Task: estimate the G0W0 from r2SCAN + r2SCAN relaxation energies result for a niobium-on-silicon substitution (Nb_Si) in α-Si₃N₄ [P31c] (6c Wyckoff site, 4 N neighbors, mean distance 1.74 Å) (remark: less sure for a partly filled d or f shell; the host's gap may be too narrow; not converged with the cell's size; not checked against measurements).
Answer: transition level above valence band (+1/0) 3.26 eV

Q: What does transition-state theory on r2SCAN-D4//PBE0-D3(BJ) give for the gas-phase reaction V(NEt2)4 + H2O → V(NEt2)3(OH) + HNEt2 (remark: not checked against measurements; the barrier from the reactants' complex may be much higher)?
A: The log10 of the rate per molecule in s⁻¹ under 100 Pa of the co-reactant (200 °C) is -1.1, the log10 of the rate per molecule in s⁻¹ under 100 Pa of the co-reactant (300 °C) is -0.6 and the log10 of the rate per molecule in s⁻¹ under 100 Pa of the co-reactant (400 °C) is -0.3.

Q: What does DD-PBE0 + transition-state theory with r2SCAN prefactors give for missing oxygen atom in amorphous In-Zn oxide with an In-to-Zn atomic ratio of 5:1 (simulation cell of 174 atoms, sample ID 2) (remark: a learned potential made the glass; not checked against measurements)?
A: The activation energy of the defect's diffusivity (charge +2, 100 to 400 °C) is 0.92 eV and the log10 of the diffusivity's Arrhenius prefactor in cm²/s (charge +2, 100 to 400 °C) is -2.9.

Q: What does HSE06//r2SCAN+rVV10 give for initially bare InP(110), after adsorbing 5.4 H per nm² (1.47 nm² cell) (remark: r2SCAN+rVV10 missed its lab check on level shifts)?
A: The highest occupied level of the slab's upper half (relative to vacuum) is -5.22 eV and the lowest unoccupied level of the slab's upper half (relative to vacuum) is -3.36 eV.

Q: What does RPBE give for zinc substituted on the Cu sublattice at the symmetric (101)[010] tilt grain boundary in θ-CuAl₂ (with 1.08 solute atoms per square nanometre) (remark: not checked against measurements; a lower structure of the clean boundary exists; the solute's site lies off the boundary plane)?
A: The segregation energy from the same sort of site in bulk CuAl2 (negative if bound) (most stable site) is -0.02 eV.

Q: What does HSE06-D3(BJ)//r2SCAN+rVV10 give for the reaction N (adatom) + Si (top layer) → N (top layer) + Si (adatom) (an adatom's exchange into the top layer) on clean Si(001)-(2×1) under +3.0% biaxial strain (slab model with a 2.51 nm² lateral cell) (remark: not checked against measurements; a bare dimer is flat rather than buckled in some state; its electronic state is in doubt; on this stretched face a flat dimer may be lower)?
A: The activation barrier is 1.27 eV and the reverse barrier (from an intermediate) is 0.96 eV.

Task: estimate the ωB97M-V//r2SCAN+rVV10 result for the reaction O-H* + SiPh(OMe)3 → O-SiPh(OMe)2* + MeOH (SiPh(OMe)3 = trimethoxy(phenyl)silane) on a-SiO₂ with a surface OH coverage of 4.1 per nm² (1.45 nm² of surface per supercell) (remark: r2SCAN+rVV10 missed its lab check on barriers; one patch of a glass that a learned potential made; the slab has a lower form).
Answer: activation barrier (from the adsorbed state) 1.41 eV and transition-state energy (relative to the separated reactants) -0.11 eV

Q: What does B2GP-PLYP-D3(BJ)//ωB97X-D3(BJ) give for the appearance of O⁺ from gaseous NbO(NH₂) under electron impact (co-products: Nb(NH₂) + 2 e⁻) (remark: not checked against measurements)?
A: The thermochemical threshold energy at 0 K is 21.18 eV.

Q: What does r2SCAN ΔSCF on r2SCAN+rVV10 geometries give for an S atom (bonded to 4 F, and to 2 Ru of the surface) of intact adsorbed SF4 on pristine Ru(0001) (coverage 0.99 × 10¹⁴ cm⁻²) (remark: its lab check passed, but had no case like this; at best metastable, as a reacted form is lower)?
A: The core-level S 2p3/2 binding energy (from the Fermi level, calibrated to one measured line) is 166.39 eV.

Task: estimate the LDA result for wurtzite Al₀.₆₇Sc₀.₃₃N doped with 4.17% Lu on the cation sites (no applied stress, one SQS realization with cell contents Al₃₀Sc₁₆Lu₂N₄₈) (remark: the same calculation in r2SCAN+rVV10 missed its lab check).
Answer: electromechanical coupling kt² 29.3 %

Q: What does DD-RSH-CAM give for an indium-on-zirconium substitution (In_Zr) in zircon (ZrSiO₄) (remark: a lower state may be missing; a charge may not be stable; the carriers may be the host's own; this method missed its lab check)?
A: The transition level above valence band (+1/0) is 1.52 eV and the transition level below conduction band (+1/0) is 6.46 eV.

Q: What does HSE06 + one-dimensional multiphonon theory give for Au on Si's site next to interstitial F in diamond cubic Si [Fd-3m] (net spin 1 μB at charge +1 and 2 μB at charge 0) (remark: it has rearranged away from the named sites; the spin is unsure; from an extrapolated curve; other routes probably dominate; such values missed their lab check badly, and real capture can be far faster)?
A: The direct multiphonon capture cross-section at 300 K (hole capture at charge 0) is 4.8e-17 cm², the direct multiphonon capture cross-section at 150 K (hole capture at charge 0) is 9.7e-19 cm², the direct multiphonon capture cross-section at 450 K (hole capture at charge 0) is 2.5e-16 cm², the direct multiphonon capture coefficient at 300 K (hole capture at charge 0) is 7.5e-10 cm³/s and the activation energy of the capture cross-section near 300 K (hole capture at charge 0) is 0.12 eV.

Task: estimate the r2SCAN on r2SCAN+rVV10 geometries result for a C atom (in C2H3O2; bonded to 2 O and C) of reacted acetic acid (split into C2H3O2 (on Al) and H (on N)) on pristine AlN(101̄0) (coverage 1.08 × 10¹⁴ cm⁻²) (remark: other products may be lower; less sure, as electrons probably drifted into a level that the hole pulls down).
Answer: Bader charge of C (with the core hole, counting its charge) 0.47 e and adsorbate's gain of Bader electrons with the core hole (which overstates the charge transfer) 0.56

Task: estimate the rev-vdW-DF2//r2SCAN+rVV10 result for the removal of one surface atom as H2O(g) on surface obtained by adsorbing 6.0 HCl per nm² on bare a-InGaZnO₄ (periodic surface cell, 1.16 nm² in area) (remark: not checked against measurements; a rebuilt layer, which a real surface needn't reach; an upper bound; one patch of a glass that a learned potential made).
Answer: removal energy (at the easiest site found, with any ligands taken from the surface) 0.99 eV

Q: What does r2SCAN+SOC + Boltzmann transport with a constant mean free path give for hexagonal LaTiGe₃ [P6₃/mmc] (r²SCAN geometry) (remark: the same calculation in r2SCAN missed its lab check; a component's sign depends on the scattering that is assumed)?
A: The ordinary weak-field Hall coefficient at 295 K (negative if electron-like) (field along a) is -4.43 ×10⁻¹⁰ m³/C, the ordinary weak-field Hall coefficient at 295 K (negative if electron-like) (field along c) is -8.89 ×10⁻¹⁰ m³/C and the ordinary weak-field Hall coefficient at 295 K (negative if electron-like) (averaged over directions) is -5.92 ×10⁻¹⁰ m³/C.

Q: What does r2SCAN+rVV10//rev-vdW-DF2 give for the reaction Mo(NH2)Br3* → MoBr3* + NH2* on Mo/N-terminated β-Mo2N(001) (remark: the same calculation in rev-vdW-DF2 missed its lab check; may include the slab's own magnetism; a reactant or product has no intact minimum; further bonds break past the saddle)?
A: The activation barrier from the adsorbed reactant is 1.33 eV.